First-principles data

Compound & Case & Theory & Remark & Result \\
\hline
the reaction CH3C(O)O* + O* → CH2C(O)O* + OH* on Mo(111) & - & RPBE//rev-vdW-DF2 & not checked against measurements & reaction energy (each species adsorbed separately) 0.27 eV \\
Ru (0001), bare & reaction Ru(EtCp)2 → C14H17Ru* + H* (by C-H scission; Ru(EtCp)2 = bis(ethylcyclopentadienyl)ruthenium) at a full inhibitor layer of 3-hexyne (bound by hexyne → C6H9* + ½ H2; 3.2 per nm²), supercell area of 1.57 nm² & r2SCAN+rVV10 & not checked against measurements & reaction energy (from the separated reactants to the adsorbed products) 0.69 eV \\